First-principles data

## HfCaLi₂F₈ (space group No. 82), element: F, site: F2
BSE on r2SCAN results
redshift of the first fluorine K-edge peak from the conduction band onset by the Bethe-Salpeter equation: 3.8 eV
X-ray linear dichroism (XLD) at the fluorine K edge: 0.75 Mb

## CaIn2F8 (space group P21/c), element: F
BSE on r2SCAN results
redshift of the first fluorine K-edge peak from the conduction band onset by the Bethe-Salpeter equation: 1.4 eV
X-ray linear dichroism (XLD) at the fluorine K edge: 1.81 Mb